## an O vacancy with added N near the interface of amorphous Al2O3 on amorphous InGa3Zn2O8, 0.7 Å into the amorphous Al2O3 from interface 1
hybrid DFT (HSE06) results
remark: one site in one model
net spin magnetic moment in charge state +2: 1 Bohr magnetons
minimum bond length at the N atom (N–O bond), charge state +2: 1.374 Å
q_IAO(N), charge state +2: -0.28 e
highest Hirshfeld atomic spin density, on N, q = +2: 0.62 Bohr magnetons

## Mo on S's site in free-standing monolayer MoSSe (Janus 2H)
hybrid DFT (HSE06) results
remark: such sites, shapes and spins missed their lab check
total magnetic moment (spin only) in charge state +1: 1 Bohr magnetons
total magnetic moment (spin only) in charge state 0: 2 Bohr magnetons
total magnetic moment (spin only) in charge state -1: 3 Bohr magnetons

## SiO2 on fully strained Si0.75Ge0.25(110) (a_∥ = a_Si), Si dangling bond (backed by three Si, a centre of the Pb family) near the interface, Si0.75Ge0.25 side of interface 1, d = 1.0 Å
hybrid DFT (HSE06) results
remark: one site in one model
net spin magnetic moment in charge state +1: 0.00 Bohr magnetons
nearest-neighbour distance of the Si atom (Si–Si), q = +1: 2.306 Å
q_IAO(Si), charge state +1: 0.13 e

## Ga vacancy near the interface of Al2O3 on GaN(0001), 3.4 Å deep in GaN from interface 1, the Ga-polar (0001) face of GaN in contact with Al2O3, 4-fold N coordinated
hybrid DFT (HSE06) results
remark: one site in one model; the defect moves or rebonds away from this site
net spin magnetic moment in charge state +2: 1 Bohr magnetons
minimum N–N distance across the vacancy (q = +2): 1.45 Å
highest Hirshfeld atomic spin density, on N, q = +2: 0.61 Bohr magnetons

## V_O + H near the interface of a-HfO2 on a-InGaZnO4, 5.7 Å into the a-HfO2 from interface 1
hybrid DFT (HSE06) results
remark: one site in one model
net spin magnetic moment in charge state +2: 1 Bohr magnetons
minimum bond length at the H atom (H–Hf bond), charge state +2: 2.303 Å
q_IAO(H), charge state +2: -0.02 e
highest Hirshfeld atomic spin density, on H, q = +2: 0.33 Bohr magnetons

## regular Si-Si bond with added F near the interface of SiO2 on Si(001), 0.2 Å into the a-SiO2 from interface 2
hybrid DFT (HSE06) results
remark: one site in one model
net spin magnetic moment in charge state +1: 0.00 Bohr magnetons
minimum bond length at the F atom (F–Si bond), charge state +1: 1.683 Å
q_IAO(F), charge state +1: -0.45 e

## H interstitial near the nitrided SiO2/4H-SiC interface on the polar faces, 4.9 Å into the 4H-SiC from interface 1, the Si face, (0001), of 4H-SiC against nitrided SiO2, bonded to 1 C + 1 Si at charge +1, bonded to 4 Si at charge -1
hybrid DFT (HSE06) results
remark: one site in one model; its depth differs with its charge
net spin magnetic moment in charge state -1: 0.00 Bohr magnetons
minimum bond length at the H atom (H–Si bond), charge state -1: 1.775 Å
q_IAO(H), charge state -1: -0.31 e

## O vacancy decorated with SH near the interface of amorphous HfO2 on amorphous In2O3, 0.6 Å into the a-In2O3 from interface 1
hybrid DFT (HSE06) results
remark: one site in one model; the passivant doesn't stay bonded at the defect
net spin magnetic moment in charge state +1: 0.00 Bohr magnetons

## interstitial hydrogen near the interface between amorphous Al2O3 and the underlying amorphous InGaZnO4, 0.8 Å inside a-InGaZnO4 from interface 1, coordinated by 1 O (q = +1) or by 1 Ga and 1 Zn (q = -1)
hybrid DFT (HSE06) results
remark: one site in one model
net spin magnetic moment in charge state -1: 0.00 Bohr magnetons
minimum bond length at the H atom (H–Ga bond), charge state -1: 1.562 Å
q_IAO(H), charge state -1: -0.22 e

## Ge on Se's site in free-standing monolayer 2H-MoSe2
hybrid DFT (HSE06) results
remark: such sites, shapes and spins missed their lab check
total magnetic moment (spin only) in charge state +1: 1 Bohr magnetons
Ge–Mo bond length to the nearest neighbor (q = +1): 2.80 Å
Bader charge of the Ge atom in charge state +1: 0.27 e
total magnetic moment (spin only) in charge state 0: 0.0 Bohr magnetons
Ge–Mo bond length to the nearest neighbor (q = 0): 2.43 Å
Bader charge of the Ge atom in charge state 0: 0.14 e

## an O vacancy with added N near the interface of amorphous SiO2 on amorphous InGaZnO4 (model 2), 1.3 Å into the amorphous InGaZnO4 from interface 2
hybrid DFT (HSE06) results
remark: one site in one model
net spin magnetic moment in charge state +2: 1 Bohr magnetons
minimum bond length at the N atom (N–O bond), charge state +2: 1.341 Å
q_IAO(N), charge state +2: -0.42 e
highest Hirshfeld atomic spin density, on N, q = +2: 0.66 Bohr magnetons

## Si dangling bond (backed by three Si) with added OH near the interface of HfO2 on Si(001), 0.7 Å inside the Si from interface 2, where its bottom (001) surface meets HfO2
hybrid DFT (HSE06) results
remark: one site in one model; the passivant also bonds to other atoms
net spin magnetic moment in charge state 0: 0.00 Bohr magnetons

## nitrogen vacancy near the Si3N4/Si(111) interface, distance to interface 2 = 5.1 Å, in a-Si3N4, Si coordination number 3
hybrid DFT (HSE06) results
remark: one site in one model
net spin magnetic moment in charge state +1: 0.00 Bohr magnetons
minimum Si–Si distance across the vacancy (q = +1): 2.54 Å

## Sc on W's site in free-standing monolayer 2H-WS2
hybrid DFT (HSE06) results
remark: such sites, shapes and spins missed their lab check
total magnetic moment (spin only) in charge state +1: 2 Bohr magnetons
Sc–S bond length to the nearest neighbor (q = +1): 2.51 Å
Bader charge of the Sc atom in charge state +1: 1.73 e
total magnetic moment (spin only) in charge state 0: 1 Bohr magnetons
Sc–S bond length to the nearest neighbor (q = 0): 2.51 Å
Bader charge of the Sc atom in charge state 0: 1.73 e

## interstitial O near the interface of amorphous Al2O3 on amorphous InGaZn4O7, 0.6 Å into the amorphous InGaZn4O7 from interface 2, bonded to 1 In + 1 O + 1 Zn at charge 0, bonded to 1 Al + 2 In + 1 Zn at charge -2
hybrid DFT (HSE06) results
remark: one site in one model
net spin magnetic moment in charge state 0: 0.00 Bohr magnetons
nearest-neighbour distance of the O atom (O–O), q = 0: 1.459 Å
q_IAO(O), charge state 0: -0.55 e

## •Ga≡N3 defect near the HfO2/GaN(0001) interface, 0.7 Å deep in GaN, interface 1, Ga-face (0001) GaN/HfO2
hybrid DFT (HSE06) results
remark: one site in one model
net spin magnetic moment in charge state -1: 0.00 Bohr magnetons
minimum bond length at the Ga atom (Ga–N bond), charge state -1: 2.189 Å
q_IAO(Ga), charge state -1: 0.25 e

## N dangling bond (backed by two Al and one Ga) near the interface of SiO2 on the polar faces of Al0.25Ga0.75N, 1.0 Å deep in Al0.25Ga0.75N, interface 2, N-face (000-1) Al0.25Ga0.75N/SiO2
hybrid DFT (HSE06) results
remark: one site in one model
net spin magnetic moment in charge state 0: 1 Bohr magnetons
minimum bond length at the N atom (N–Al bond), charge state 0: 1.883 Å
q_IAO(N), charge state 0: -0.67 e
highest Hirshfeld atomic spin density, on N, q = 0: 0.74 Bohr magnetons

## intralayer S interstitial in free-standing monolayer 1T-ZrS2
hybrid DFT (HSE06) results
remark: the same atoms are lower as another defect; such sites, shapes and spins missed their lab check
total magnetic moment (spin only) in charge state 0: 0.0 Bohr magnetons

## Si_2O≡Si• defect near the interface of the La-doped HfO2/SiO2/Si(001) stack, 0.5 Å below the upper SiO2/Si(001) interface (interface 1), in the Si
hybrid DFT (HSE06) results
remark: one site in one model
net spin magnetic moment in charge state -1: 0.00 Bohr magnetons
minimum bond length at the Si atom (Si–O bond), charge state -1: 1.726 Å
q_IAO(Si), charge state -1: 0.19 e

## Si vacancy near the pseudomorphic Si0.75Ge0.25/Si(001) interface, 7.5 Å into the Si from interface 1, at a site bonded to 4 Si
hybrid DFT (HSE06) results
remark: one site in one model
net spin magnetic moment in charge state -2: 0.00 Bohr magnetons
minimum Si–Si distance across the vacancy (q = -2): 2.63 Å

## 1T-PtSe2 (monolayer, free-standing), defect: In adatom
hybrid DFT (HSE06) results
remark: such sites, shapes and spins missed their lab check
total magnetic moment (spin only) in charge state +1: 0.0 Bohr magnetons
In–Se bond length to the nearest neighbor (q = +1): 3.13 Å
z(In) − z(outer atomic plane), charge state q = +1: 2.31 Å
Bader charge of the In atom in charge state +1: 0.73 e
total magnetic moment (spin only) in charge state 0: 1 Bohr magnetons
In–Se bond length to the nearest neighbor (q = 0): 2.92 Å

## free-standing 2H-WTe2 monolayer with an adsorbed W atom
hybrid DFT (HSE06) results
remark: the same atoms are lower as another defect; such sites, shapes and spins missed their lab check
total magnetic moment (spin only) in charge state +1: 5 Bohr magnetons
total magnetic moment (spin only) in charge state 0: 6 Bohr magnetons

## interstitial Al atom in Si-rich hydrogenated amorphous silicon nitride (a-SiN:H) containing 13 at.% H, total cell charge +1, mean over cells of the lowest-energy site
DFT (r2SCAN) results
remark: the glass is a bond-switching model
total spin moment M_tot: 0 Bohr magnetons

## interstitial Cu atom in Si-rich hydrogenated amorphous silicon nitride (a-SiN:H) containing 13 at.% H, charge state 0, averaged over cells
DFT (r2SCAN) results
remark: the glass is a bond-switching model
total magnetic moment at the transition state of migration: 1 Bohr magnetons
nearest-neighbor distance of Cu at the transition state of migration: 2.03 Å
strain energy of the amorphous host at the migration saddle point: 0.32 eV

## Mo-substitutional S in freestanding ML 2H-MoS2
hybrid DFT (HSE06) results
remark: such sites, shapes and spins missed their lab check
total magnetic moment (spin only) in charge state +1: 1 Bohr magnetons
total magnetic moment (spin only) in charge state 0: 0.0 Bohr magnetons
total magnetic moment (spin only) in charge state -1: 1 Bohr magnetons

## •Ga≡N3 defect near the SiO2/GaN(1-100) interface, GaN side of interface 2, d = 0.7 Å
hybrid DFT (HSE06) results
remark: one site in one model
net spin magnetic moment in charge state 0: 1 Bohr magnetons
minimum bond length at the Ga atom (Ga–N bond), charge state 0: 1.997 Å
q_IAO(Ga), charge state 0: 0.59 e
highest Hirshfeld atomic spin density, on Ga, q = 0: 0.52 Bohr magnetons

## 1T-ZrSe2 (monolayer, free-standing), defect: Sb adatom
hybrid DFT (HSE06) results
remark: such sites, shapes and spins missed their lab check
total magnetic moment (spin only) in charge state +2: 1 Bohr magnetons
Sb–Se bond length to the nearest neighbor (q = +2): 2.58 Å
z(Sb) − z(outer atomic plane), charge state q = +2: 1.77 Å
Bader charge of the Sb atom in charge state +2: 0.88 e
total magnetic moment (spin only) in charge state +1: 0.0 Bohr magnetons
Sb–Se bond length to the nearest neighbor (q = +1): 2.59 Å

## an O vacancy near the interface of amorphous HfO2 on amorphous In3GaZn2O8, 2.5 Å into the amorphous In3GaZn2O8 from interface 1, at a site bonded to 3 In + 1 Zn
hybrid DFT (HSE06) results
remark: one site in one model
net spin magnetic moment in charge state +2: 0.00 Bohr magnetons
minimum In–In distance across the vacancy (q = +2): 3.38 Å

## interstitial H near the interface of monoclinic HfO2(001) on amorphous SiO2, 1.6 Å into the amorphous SiO2 from interface 1, bonded to 1 O at charge +1, bonded to 1 Si at charge -1
hybrid DFT (HSE06) results
remark: one site in one model; the H stays a proton, with its electrons on the stack's own atoms
net spin magnetic moment in charge state 0: 1 Bohr magnetons
minimum bond length at the H atom (H–O bond), charge state 0: 0.973 Å
q_IAO(H), charge state 0: 0.34 e
highest Hirshfeld atomic spin density, on Si, q = 0: 0.56 Bohr magnetons

## O_P point defect in unsupported 1L black phosphorus
hybrid DFT (HSE06) results
remark: such sites, shapes and spins missed their lab check
total magnetic moment (spin only) in charge state -1: 0.0 Bohr magnetons
O–P bond length to the nearest neighbor (q = -1): 1.65 Å
Bader charge of the O atom in charge state -1: -1.57 e

## O vacancy with added 2 H near the interface of orthorhombic Hf0.5Zr0.5O2(100) on amorphous SiO2, located 0.7 Å inside the orthorhombic Hf0.5Zr0.5O2 layer from interface 1
hybrid DFT (HSE06) results
remark: one site in one model
net spin magnetic moment in charge state +2: 0.00 Bohr magnetons

## N dangling bond (backed by three Ga) with added H near the interface of Al2SiO5 on GaN(0001), 1.2 Å deep in GaN, interface 2, N-face (000-1) GaN/Al2SiO5
hybrid DFT (HSE06) results
remark: one site in one model
net spin magnetic moment in charge state +2: 0.00 Bohr magnetons